Computed values

gas-phase oxidative addition Ir(MeCp) + CH4 → IrH(MeCp)(CH3) by transition-state theory with Eckart tunneling on r²SCAN-D4//ωB97X-D3(BJ) (remark: the same calculation in ωB97M-V missed its lab check on rates; a lower saddle may exist; one step's saddle wasn't found in DFT; needs a change of spin, so may be far slower; overstated, as the saddle lies below the reactants; may be far slower at low pressure; strong spin-orbit coupling is left out) -> log₁₀ k∞ at 100 °C (singlet PES, k∞ in cm³ molec⁻¹ s⁻¹) -9.4, log₁₀ k∞ at 200 °C (singlet PES, k∞ in cm³ molec⁻¹ s⁻¹) -9.8, log₁₀ k∞ at 300 °C (singlet PES, k∞ in cm³ molec⁻¹ s⁻¹) -10.3, log₁₀ k∞ at 400 °C (singlet PES, k∞ in cm³ molec⁻¹ s⁻¹) -10.7
bare Co(0001), butylphosphonic acid adsorbed, 1.47 nm² cell by rev-vdW-DF2//r²SCAN+rVV10 (remark: this method missed its lab check on desorption) -> molecular ΔE_ads (negative for binding) -1.25 eV
aqueous conversion of [In(C2H3O2)(H2O)5]²⁺ (octahedral, singlet, ligand bound by 1 carboxyl O) to [In(C2H3O2)(H2O)4]²⁺ (octahedral, singlet, ligand bound by 2 carboxyl O), balanced by liquid water; ligand, in any protonation state: acetate by ωB97M-V/SMD//B3LYP-D4 with no outer waters (remark: not checked against measurements) -> Gibbs energy change under standard-state conditions at 25 °C 9.0 kJ mol⁻¹
zinc-blende BP (F-43m), Cl on P's site by r²SCAN with HSE06 band edges -> E_ZPL (electron capture, initial charge +2) 1.27 eV